Calculated properties

1. high-temperature cubic ClKO4: DFT-r2SCAN avg. Bader vol. (K) 21.7 Å3, avg. Bader vol. (Cl) 5.6 Å3, avg. Bader vol. (O) 16.8 Å3
2. C6H10MnN8O (P-1): r2SCAN+rVV10 avg. Bader vol. (Mn) 9.9 Å3, avg. Bader vol. (C) 9.1 Å3, avg. Bader vol. (O) 18.7 Å3, avg. Bader vol. (N) 14.2 Å3, avg. Bader vol. (H) 5.2 Å3
3. B2La3N3Ru2 (I4/mmm): DFT-r2SCAN avg. Bader vol. (La) 19.3 Å3, avg. Bader vol. (Ru) 16.1 Å3, avg. Bader vol. (B) 6.2 Å3, avg. Bader vol. (N) 15.5 Å3
4. BaHf4O24P6 (R-3): DFT-r2SCAN avg. Bader vol. (Ba) 25.9 Å3, avg. Bader vol. (Hf) 9.9 Å3, avg. Bader vol. (P) 2.7 Å3, avg. Bader vol. (O) 16.7 Å3
5. EuNiB3O7 (Cmme): r2SCAN+U avg. Bader vol. (Eu) 15.6 Å3, avg. Bader vol. (Ni) 8.5 Å3, avg. Bader vol. (B) 1.2 Å3, avg. Bader vol. (O) 11.2 Å3
6. SbSe4Sn (P2/m): r2SCAN+rVV10 avg. Bader vol. (Sn) 16.7 Å3, avg. Bader vol. (Sb) 19.7 Å3, avg. Bader vol. (Se) 30.9 Å3
7. Au2CuF8 (P-1): r2SCAN+U+rVV10 avg. Bader vol. (Cu) 9.2 Å3, avg. Bader vol. (Au) 16.2 Å3, avg. Bader vol. (F) 12.9 Å3
8. Hg2Ni2OF6 (Fd-3m): r2SCAN+U avg. Bader vol. (Hg) 18.2 Å3, avg. Bader vol. (Ni) 8.6 Å3, avg. Bader vol. (O) 13.1 Å3, avg. Bader vol. (F) 12.1 Å3
9. F6MgMnNi (P-31c): r2SCAN+U avg. Bader vol. (Mg) 4.4 Å3, avg. Bader vol. (Ni) 8.7 Å3, avg. Bader vol. (Mn) 10.2 Å3, avg. Bader vol. (F) 13.5 Å3
10. GaMgPt4Sc2 (P4/mmm): DFT-r2SCAN avg. Bader vol. (Sc) 9.6 Å3, avg. Bader vol. (Mg) 5.3 Å3, avg. Bader vol. (Pt) 23.3 Å3, avg. Bader vol. (Ga) 12.7 Å3
11. Mn3Te4 (C2/m): DFT-r2SCAN avg. Bader vol. (Mn) 13.4 Å3, avg. Bader vol. (Te) 35.9 Å3
12. Al2IrMn2PtTi2 (P-4m2): DFT-r2SCAN avg. Bader vol. (Ti) 9.2 Å3, avg. Bader vol. (Mn) 13.9 Å3, avg. Bader vol. (Ir) 26.6 Å3, avg. Bader vol. (Pt) 26.7 Å3, avg. Bader vol. (Al) 6.4 Å3
13. HgO12Pu3Tl4 (C2/m): r2SCAN+U avg. Bader vol. (Tl) 25.9 Å3, avg. Bader vol. (Hg) 18.9 Å3, avg. Bader vol. (Pu) 13.9 Å3, avg. Bader vol. (O) 13.7 Å3
14. Co2CrMn3O24P6 (P1): r2SCAN+U avg. Bader vol. (Co) 10.7 Å3, avg. Bader vol. (Mn) 6.9 Å3, avg. Bader vol. (Cr) 7.5 Å3, avg. Bader vol. (P) 2.8 Å3, avg. Bader vol. (O) 14.6 Å3
15. IrMg3Si3 (C2/m): DFT-r2SCAN avg. Bader vol. (Mg) 6.3 Å3, avg. Bader vol. (Ir) 29.4 Å3, avg. Bader vol. (Si) 24.4 Å3
16. NPdTi3 (Imma): DFT-r2SCAN avg. Bader vol. (Ti) 10.2 Å3, avg. Bader vol. (Pd) 26.2 Å3, avg. Bader vol. (N) 11.4 Å3
17. AgBr8K4Rb3 (C2/m): r2SCAN+rVV10 avg. Bader vol. (Rb) 28.2 Å3, avg. Bader vol. (K) 22.3 Å3, avg. Bader vol. (Ag) 24.1 Å3, avg. Bader vol. (Br) 45.4 Å3
18. AuBe5-type Ni5U: DFT-r2SCAN avg. Bader vol. (U) 17.5 Å3, avg. Bader vol. (Ni) 11.6 Å3
19. PtSiY2 (P2_1/m): DFT-r2SCAN avg. Bader vol. (Y) 15.9 Å3, avg. Bader vol. (Pt) 30.7 Å3, avg. Bader vol. (Si) 27.6 Å3
20. Cs2SnTe3O12 (R-3m): DFT-r2SCAN avg. Bader vol. (Cs) 33.8 Å3, avg. Bader vol. (Sn) 9.7 Å3, avg. Bader vol. (Te) 8.4 Å3, avg. Bader vol. (O) 14.0 Å3
21. Ba2InPd2 (Fdd2): DFT-r2SCAN avg. Bader vol. (Ba) 28.8 Å3, avg. Bader vol. (Pd) 28.2 Å3, avg. Bader vol. (In) 29.7 Å3
22. Al8Cr4Y (I4/mmm): DFT-r2SCAN avg. Bader vol. (Y) 16.1 Å3, avg. Bader vol. (Cr) 16.8 Å3, avg. Bader vol. (Al) 15.9 Å3
23. P10Zn7 (Fdd2): DFT-r2SCAN avg. Bader vol. (Zn) 14.1 Å3, avg. Bader vol. (P) 20.7 Å3
24. O6TeY2 (P2_1/c): DFT-r2SCAN avg. Bader vol. (Y) 12.8 Å3, avg. Bader vol. (Te) 8.2 Å3, avg. Bader vol. (O) 15.2 Å3